Crystal & Case & Functional & Remark & IE (dopant-side face) [eV] & Ionisation energy of the far face [eV] & χ (dopant-side surface) [eV] & Electron affinity of the far surface [eV] & Theoretical band gap (counting any surface states) [eV] \\
\hline
unsupported (001) nanosheet comprising 6 cationic layers of antipolar Pbca-HfO$_{2}$ & Al in the cation layer nearest the surface, 2 Al-for-Hf substitution and 1 missing O per 52 Å² cell, nothing adsorbed, axes of the 10.0 × 5.2 × 5.0 Å cell & one-shot HSE06 on r2SCAN+rVV10 orbitals and geometries & not checked against measurements; the k-mesh can miss a band edge & 6.97 & 7.85 & 1.95 & 2.83 & 5.02 \\
M-phase (P21/c) ZrO$_{2}$ (111) film with 6 layers of metal ions and vacuum on both sides & 2 Zr of the outermost cation layer replaced by Al, with 1 O vacancy, per 49 Å² cell, no adsorbates & one-shot HSE06 on r2SCAN+rVV10 orbitals and geometries & not checked against measurements; the k-mesh can miss a band edge & 8.08 & 7.81 & 2.76 & 2.48 & 5.33 \\